First-principles data

[r2SCAN] quadruple perovskite CeCu3Mn4O12: max. atomic moment = 2.89 μ_B, magnetization = 0.66 T, spin polarization ratio at the Fermi energy (absolute value) = 96 %, FM stabilisation energy against the most favourable competing order = -83 meV per magnetic atom